First-principles data

A (010)-oriented surface of Cu2GeS3 (Imm2, #44) (film 5.5 angstroms in thickness) was studied in SG4, where its electron affinity equals 4.67 eV. Within r²SCAN+SOC, a (010)-oriented surface of copper tin bismuth telluride (CuSnBiTe3) (P2_1/m, #11) (film 8.5 angstroms in thickness) is found to have an electron affinity of 4.14 eV. Within LDA, a (010)-oriented surface of magnesium cadmium selenide (MgCdSe2) (Cm, #8) (film 8.5 angstroms in thickness) is found to have an electron affinity of 4.17 eV. Within AM05, the (100) surface of Rb2PdH4 (I4/mmm) (6.0 Å film) is found to have an electron affinity of 1.00 eV. A (001)-oriented surface of CuBaBSe3 (C2/m, #12) (film 7.1 angstroms in thickness) was studied in HSE06, where its electron affinity equals 2.82 eV. The (11-20) surface of CdHgSSe (P3m1) (8.5 Å film) was studied in HSE06, where its electron affinity equals 4.20 eV. Within sX-LDA, a (11-20)-oriented surface of magnesium mercury iodide (MgHgI2) (R-3m, #166) (film 12.3 angstroms in thickness) is found to have an electron affinity of 3.53 eV. Within r²SCAN+D3(BJ), a 2D sheet of WSTe (R3m, #160) (4-layer stack) (remark: doubtful) is found to have an electron affinity of 3.11 eV. Within HSE06+D3, a 2D sheet of Zr3SSe5 (P31m, #157) (2-layer stack) is found to have an electron affinity of 5.07 eV. Within PBEsol+D3(BJ), Te_Se (site 1 of 7) in a sheet of Ga6In2Se7S (1 of 14 replaced) is found to have an electron affinity of 3.91 eV. Within vdW-DF2, a (010)-oriented surface of HgCd3S3Se (Cm, #8) (film 6.3 angstroms in thickness) is found to have an electron affinity of 4.74 eV. Within SCAN+rVV10, a (100)-oriented surface of SnBe2SiP4 (I-4, #82) (film 5.2 angstroms in thickness) is found to have an electron affinity of 4.71 eV.